the reaction Mo((CH3)3CN)2(CH3NCH2)(N(CH3)2)* → Mo((CH3)3CN)2(N(CH3)2)* + CH3NCH2* on Mo(321) was studied in rev-vdW-DF2 (remark: this method missed its lab check), where its reaction barrier measured from the adsorbed reactant equals 0.55 eV.

the elementary step CH3CH(CH3)OH* + * → CH3CH(CH2)OH* + H* on Ir(111) was studied in optB88-vdW//rev-vdW-DF2 (remark: the same calculation in rev-vdW-DF2 missed its lab check), where its reaction barrier measured from the adsorbed reactant equals 0.78 eV and its ETS relative to the gas-phase reactant equals -0.13 eV.

Within r2SCAN+rVV10//rev-vdW-DF2, the elementary step BF2* + * → BF* + F* on Ru(0001) (remark: the same calculation in rev-vdW-DF2 missed its lab check) is found to have a reaction barrier measured from the adsorbed reactant of 0.74 eV.

C2H2(ads) → 2 CH(ads) on Rh(111) with 4.0 preadsorbed N atoms per nm² (A = 1.01 nm²) was studied in r2SCAN+rVV10//rev-vdW-DF2 (remark: the same calculation in rev-vdW-DF2 missed its lab check on clean surfaces' barriers; the saddle has no imaginary mode on a rigid slab; DFT didn't follow the whole path; the slab's lower magnetic state isn't used), where its reaction barrier measured from the adsorbed reactant equals 0.66 eV and its reverse barrier height, Eb,rev, from products at infinite separation on the surface equals 0.86 eV.

the reaction Al(MeCp)Cl* → Al(MeCp)* + Cl* on Al/Sc-terminated Al3Sc(111) was studied in RPBE//rev-vdW-DF2 (remark: the top lies below the separated reactants or products), where its reaction barrier measured from the adsorbed reactant equals -0.06 eV.

the splitting of SiICH3* into CH3* and SiI* on the tetragonal MoSi2(112) surface with silicon as the outermost layer was studied in r2SCAN+rVV10//rev-vdW-DF2 (remark: the same calculation in rev-vdW-DF2 missed its lab check; the surface itself rearranges), where its reaction barrier measured from the adsorbed reactant equals 1.23 eV.